Computed values

[DFT-PBEsol] intermetallic MnFe2Ni3 [#47], +1.5% biaxial strain in the (100) plane, other dimensions held: average nearest-neighbor distance = 2.448 Å, smallest first-neighbour distance of manganese = 2.450 Å, longest Mn bond length in the first coordination shell = 2.520 Å
[DFT-PBE] SnGe3Si2N8 [#6], +4.5% shear strain between [001] and [010]: average nearest-neighbor distance = 1.802 Å, smallest first-neighbour distance of nitrogen = 1.702 Å, longest N bond length in the first coordination shell = 2.033 Å
[DFT-PBEsol] calcium strontium tin oxide (CaSrSn2O6) [#123] (remark: doubtful): average nearest-neighbor distance = 2.188 Å, lattice parameter a = 5.719 Å, average of the 6 shortest interatomic distances from the Sn site = 2.022 Å
[DFT-PBEsol] hafnium titanium vanadium oxide (HfTi2VO8) [#3], +1.6% biaxial strain in the (010) plane, other dimensions held: average nearest-neighbor distance = 1.893 Å, smallest first-neighbour distance of titanium = 1.873 Å, longest Ti bond length in the first coordination shell = 2.139 Å
[DFT-PBEsol] fluorite-type SrF2, +2.4% biaxial strain in the (110) plane, other dimensions held: average nearest-neighbor distance = 2.523 Å, smallest first-neighbour distance of fluorine = 2.523 Å, longest F bond length in the first coordination shell = 2.552 Å
[DFT-PBEsol] La2PbSnS6 [P21/c], -3.6% uniaxial strain along [100], other dimensions held: average nearest-neighbor distance = 2.641 Å, smallest first-neighbour distance of tin = 2.472 Å, longest Sn bond length in the first coordination shell = 2.749 Å
[PBE+D3(BJ)] magnesium zinc chloride (Mg2ZnCl6) [#12], on the lattice of Mg2CdCl6: average nearest-neighbor distance = 2.514 Å, average of the 6 shortest interatomic distances from the Zn site = 2.505 Å
[DFT-PBE] Pb5Ge3Si2 [Cm], on the lattice of Sn5Ge3Si2: average nearest-neighbor distance = 2.577 Å, average of the 4 shortest interatomic distances from the Pb site = 2.714 Å
[r²SCAN+D3(BJ)] WMo3STe7 [#6], +2.25% shear strain between [010] and [001]: average nearest-neighbor distance = 2.678 Å, smallest first-neighbour distance of tungsten = 2.576 Å, longest W bond length in the first coordination shell = 2.953 Å
[DFT-PBEsol] LiFeAsO4 [#62], on the lattice of LiFePO4: average nearest-neighbor distance = 1.796 Å, average of the 4 shortest interatomic distances from the As site = 1.721 Å
[DFT-PBEsol] lead zinc sulfide (PbZn4S5) [#160], on the lattice of PbZn4Se5: average nearest-neighbor distance = 2.464 Å, d_avg (S site to first-shell neighbours) = 2.440 Å
[DFT-PBEsol] Mg2GeSiO6 [#9], +4.5% shear strain between [100] and [010]: average nearest-neighbor distance = 1.745 Å, smallest first-neighbour distance of oxygen = 1.607 Å, longest O bond length in the first coordination shell = 1.801 Å
[DFT-PBEsol] intermetallic Na3Ag2 [#123], +4.5% shear strain between [100] and [001]: average nearest-neighbor distance = 3.050 Å, smallest first-neighbour distance of silver = 2.962 Å, longest Ag bond length in the first coordination shell = 3.194 Å
[DFT-PBEsol] lanthanum scandium gallium oxide (La2ScGaO6) [#14], on the lattice of La2ScInO6: average nearest-neighbor distance = 2.144 Å, average of the 6 shortest interatomic distances from the Ga site = 2.066 Å
[DFT-r2SCAN] intermetallic Au2In [#194], on the lattice of Cu2In: average nearest-neighbor distance = 2.583 Å, d_avg (Au site to first-shell neighbours) = 2.799 Å
[DFT (LDA)] lead titanium bromide (PbTiBr6), 2D slab, +1.6% uniaxial strain along a shortest lattice vector: average nearest-neighbor distance = 2.541 Å, thickness excluding van der Waals radii = 2.970 Å, smallest first-neighbour distance of titanium = 2.484 Å, longest Ti bond length in the first coordination shell = 2.494 Å, transverse in-plane strain ε_trans = -1.140 %
[DFT-PBEsol] Sn4Ge9Si3 [#156], +3% uniaxial strain along [0001], other dimensions held: average nearest-neighbor distance = 2.517 Å, smallest first-neighbour distance of silicon = 2.446 Å, longest Si bond length in the first coordination shell = 2.576 Å
[DFT-PBE] potassium tantalum niobium oxide (K2TaNbO6) [#160], +2.25% biaxial strain in the (0001) plane, other dimensions held: average nearest-neighbor distance = 2.089 Å, smallest first-neighbour distance of oxygen = 1.908 Å, longest O bond length in the first coordination shell = 2.208 Å
[DFT-PBE] TiW2NbSi4 [Pmm2], +2.4% uniaxial strain along [100], other dimensions held: average nearest-neighbor distance = 2.594 Å, smallest first-neighbour distance of silicon = 2.565 Å, longest Si bond length in the first coordination shell = 3.089 Å
[DFT-PBEsol] intermetallic LaCu5 [#191], on the lattice of LaCo5: average nearest-neighbor distance = 2.494 Å, d_avg (Cu site to first-shell neighbours) = 2.438 Å
[DFT (LDA)] ruthenium vanadium oxide (RuVO4) [#65], on the lattice of RuNbO4: average nearest-neighbor distance = 1.967 Å, average of the 6 shortest interatomic distances from the V site = 1.970 Å
[DFT-PBEsol] tin platinum selenide (SnPtSe4), 2D slab, +1% biaxial strain in its plane: average nearest-neighbor distance = 2.546 Å, thickness excluding van der Waals radii = 2.968 Å, smallest first-neighbour distance of tin = 2.703 Å, longest Sn bond length in the first coordination shell = 2.714 Å
[DFT-PBE] tantalum tungsten nitride (TaWN) [#156], on the lattice of TaWC: average nearest-neighbor distance = 2.163 Å, average of the 6 shortest interatomic distances from the N site = 2.170 Å
[rev-vdW-DF2] CaSnSe2Te, sheet: average nearest-neighbor distance = 2.837 Å, thickness excluding van der Waals radii = 7.117 Å, lattice parameter a = 4.135 Å, average of the 3 shortest interatomic distances from the Ca site = 2.758 Å
[DFT-PBE] Ge7Si [Amm2], +2.25% shear strain between [001] and [100]: average nearest-neighbor distance = 2.461 Å, smallest first-neighbour distance of silicon = 2.447 Å, longest Si bond length in the first coordination shell = 2.474 Å
[PBE+D3(BJ)] Se [#152], +1.5% shear strain between [11-20] and [1-100]: average nearest-neighbor distance = 2.443 Å, smallest first-neighbour distance of selenium = 2.442 Å, longest Se bond length in the first coordination shell = 2.447 Å
[DFT-PBE] intermetallic MnFe2Co [#166], +2% uniaxial strain along [11-20], other dimensions held (remark: doubtful): average nearest-neighbor distance = 2.493 Å, smallest first-neighbour distance of cobalt = 2.499 Å, longest Co bond length in the first coordination shell = 2.544 Å
[DFT-PBE] gallium aluminum nitride (Ga5AlN6) [#8], +4.5% biaxial strain in the (100) plane, other dimensions held: average nearest-neighbor distance = 1.988 Å, smallest first-neighbour distance of aluminum = 1.936 Å, longest Al bond length in the first coordination shell = 1.989 Å
[rev-vdW-DF2] GeSb2Se4, 2D slab, +2.4% biaxial strain in its plane: average nearest-neighbor distance = 2.806 Å, thickness excluding van der Waals radii = 10.28 Å, smallest first-neighbour distance of selenium = 2.668 Å, longest Se bond length in the first coordination shell = 3.022 Å
[DFT-PBEsol] cubic perovskite RbCdF3, +1.5% shear strain between [001] and [110]: average nearest-neighbor distance = 2.391 Å, smallest first-neighbour distance of rubidium = 3.110 Å, longest Rb bond length in the first coordination shell = 3.143 Å
[DFT-PBE] intermetallic Ni3Ga2Sn2 [#8], +2% uniaxial strain along [100], other dimensions held: average nearest-neighbor distance = 2.525 Å, smallest first-neighbour distance of nickel = 2.493 Å, longest Ni bond length in the first coordination shell = 2.822 Å
[DFT-PBE] indium gallium arsenide (In5GaAs6) [#8], +3% shear strain between [001] and [010]: average nearest-neighbor distance = 2.597 Å, smallest first-neighbour distance of indium = 2.642 Å, longest In bond length in the first coordination shell = 2.703 Å